Computed values

1. Al2 Ba3 Sn2, thin film exposing the (100) face, ~11 Å thick, outermost Al replaced by Ga: hybrid DFT (HSE06) density of electronic states g(E) within roughly 0.2 eV on either side of the Fermi level 0.648 states/eV per atom
2. I2 Sr1 [Pbca], Te-for-I substitution (3-fold site), 1-in-16 replacement: DFT (PBEsol) (remark: doubtful: two programs disagree under PBEsol) maximum local spin moment 0.626 Bohr magnetons
3. Au1 Ca2 Pd1 [Cmmm]: DFT (PBEsol) bulk modulus K 59 GPa
4. Al1 Cu2 Sc3 [P4/mmm], (101) surface, thickness t = 6.1 Å: DFT (r2SCAN) avg. NN distance r_NN 2.669 Å, extent of the slab's atomic coordinates along the surface normal 4.900 Å, shortest nearest-neighbor distance 2.597 Å